| crystal | space group | system | method | remark | result |
|---|---|---|---|---|---|
| monoclinic silica | P21/c | (001) in-plane biaxial strain of -1.6% | optPBE-vdW | - | elastic strain energy 1.404 meV per atom; mean in-plane stress (negative in compression) -0.611 GPa |
| GeSi3 | P-6m2 | -3% biaxial strain in the (0001) plane | PBEsol | - | elastic strain energy 26.31 meV per atom; mean in-plane stress (negative in compression) -7.130 GPa |
| rhombohedral ordered In0.4Ga0.6As0.4Sb0.6 | R3m | (10-10) plane strained biaxially by +1%, remaining dimensions unchanged | HSE06 | - | elastic strain energy 2.360 meV per atom; mean in-plane stress (negative in compression) 1.287 GPa |
| monoclinic sodium aluminum selenide NaAlSe2 | C2/c | (001) plane strained biaxially by +1.6%, remaining dimensions unchanged | PET-OMat-S+D3(BJ) (machine-learned potential) | doubtful: it relaxed to a cell whose proportions differ from the given one's by over 8% | elastic strain energy 2.316 meV per atom; mean in-plane stress (negative in compression) 0.928 GPa |
| monoclinic Cd4Hg2S3TeSe2 | Cm | (001) in-plane biaxial strain of -1.2% | Stillinger-Weber (force field) | - | elastic strain energy 2.715 meV per atom; mean in-plane stress (negative in compression) -1.345 GPa |
| tetragonal ordered Sn0.5Ge0.5O2 | I-4m2 | (001) plane strained biaxially by -2.4%, remaining dimensions unchanged | MACE-MPA-0+D3(BJ) (machine-learned potential) | - | elastic strain energy 17.76 meV per atom; mean in-plane stress (negative in compression) -10.15 GPa |
| NbAsP | C2/m | +3.6% shear strain between [001] and [010] | N12 | - | elastic strain energy 7.866 meV per atom; shear stress σs 4.327 GPa |
| orthorhombic SbNbO4 | Cmc21 | (001) in-plane biaxial strain of +0.8% | PBEsol | - | elastic strain energy 1.188 meV per atom; mean in-plane stress (negative in compression) 1.712 GPa |